First-principles data

| formula | space group | system | functional | remark | result |
|---|---|---|---|---|---|
| V5CN4 | R-3m | +1% biaxial strain in the (11-20) plane | DFT-r2SCAN | - | electronic DOS in a window of about ±0.2 eV centered on the Fermi energy 0.740 states/eV per atom; energy difference ΔE with respect to the unstrained lattice 3.427 meV per atom; mean in-plane stress σ<sub>∥</sub> (positive = tensile) 6.150 GPa |
| ZrPtS<sub>2</sub>Se<sub>2</sub> | P3m1 | - | PBE+D3(BJ) | - | volume 22 A^3/atom |
| CuFeOTe | P3m1 | - | DFT-PBE | not the ground state | volumetric mass density 6.323 g cm⁻³; avg. NN distance r<sub>NN</sub> 2.129 Å; cell length a 3.528 Å; lattice parameter c 6.406 Å; mean Te-site bond distance (CN = 4) 2.606 Å |
| Mg2SnHgO4 | R3m | - | DFT (LDA) | - | electronic DOS in a window of about ±0.2 eV centered on the Fermi energy 0.047 states/eV per atom |